Computed values

## reaction Ru(PhEt)(chd)* + O* → Ru(cyclo[CH2CHCHCHCHCH])(PhEt)* + OH* on Ru(0001), PhEt: ethylbenzene, chd: 1,3-cyclohexadiene
harmonic transition-state theory on RPBE//rev-vdW-DF2 results
log10 of the forward rate constant in s⁻¹ at 200 °C, per site at unit coverages: -5.9
log10 of the forward rate constant in s⁻¹ at 300 °C, per site at unit coverages: -2.6
log10 of the forward rate constant in s⁻¹ at 400 °C, per site at unit coverages: -0.2
log10(k<sub>rev</sub>/s⁻¹) at 300 °C, per site at unit coverages: -5.3